Crystal & Space group & System & Theory & Remark & E$_{form}$ [eV per atom] \\
\hline
Co$_{4}$SiGe$_{3}$ & Cm & - & r²SCAN & - & -0.1 \\
413 MAX phase Ti$_{4}$AlN$_{3}$ & - & - & vdW-DF-cx & doubtful: it includes the strain energy of another functional's geometry & -1.8 \\
CaCu$_{3}$Ge$_{4}$O$_{12}$ & Im-3 & - & GAM & - & -1.2 \\
yttrium hafnium nitride (YHfN$_{2}$) & R-3m & - & PBEsol & - & -1.9 \\
Fe-Ir compound Fe$_{5}$Ir & P4/mmm & - & r²SCAN & - & -0.1 \\
manganese iron carbide (Mn$_{3}$FeC$_{4}$) & Pmm2 & - & MACE-MPA-0 (machine-learned potential) & - & 0.2 \\
Sc4PtNi3 & R-3m & - & HSE06 & doubtful: it includes the strain energy of another functional's geometry & -0.7 \\
TiMo & Pmmn & - & HSE06 & doubtful: it includes the strain energy of another functional's geometry & 0.0 \\
In$_{2}$Ga$_{2}$SSe$_{3}$ & Pm & 2D form, 1L nanosheet & PET-OMat-S+D3(BJ) (machine-learned potential) & - & -0.5 \\
Cu4MnHgGe2Te8 & Amm2 & - & r²SCAN & - & -0.2 \\
Cd$_{2}$Zn$_{2}$S$_{3}$Se & Cm & - & HSE06 & - & -0.8 \\
tin germanide (Sn$_{3}$Ge$_{5}$) & P-43m & - & r²SCAN & - & 0.0 \\
Pd-Cu compound Pd$_{3}$Cu$_{4}$ & R-3 & - & PBEsol & - & -0.1 \\
Ca-Cu-Zn compound Ca$_{3}$Cu$_{7}$Zn$_{2}$ & R-3m & - & LDA & doubtful: it includes the strain energy of another functional's geometry & -0.1 \\
Ca-Pt compound CaPt$_{2}$ & P6$_{3}$/mmc & - & SOGGA & doubtful: it includes the strain energy of another functional's geometry & -0.8 \\
La$_{4}$HF$_{3}$Cl$_{8}$ & Imm2 & - & r²SCAN+D3(BJ) & - & -3.1 \\
Nb2Rh3Zn & P4/mmm & - & LDA & doubtful: it includes the strain energy of another functional's geometry & -0.4 \\
iron thallium sulfide (Fe$_{2}$TlS$_{2}$) & I4/mmm & - & r²SCAN & - & -0.3 \\
CuGaBr4 & I-4 & - & SevenNet-0 (machine-learned potential) & - & -0.8 \\
Cs$_{2}$U$_{2}$O$_{6}$BrCl & Pm & - & r²SCAN & - & -2.9 \\
Ta2WMo5N8 & P3m1 & - & r²SCAN+SOC & doubtful: it includes the strain energy of another functional's geometry & -0.6 \\
barium iridium sulfide (BaIrS$_{2}$) & Cmcm & - & r²SCAN & - & -1.3 \\
scandium gold selenide (Sc$_{4}$AuSe$_{3}$) & P2/c & - & HSE06 & doubtful: it includes the strain energy of another functional's geometry & -1.5 \\
Y-Ni-Al-Ga compound YNiAlGa & Cmc2$_{1}$ & - & r²SCAN+rVV10 & - & -0.7 \\